First-principles data

Within PBEsol, SnAs4S7 (space group Cm) is found to have a volume of 21.7 A^3/atom.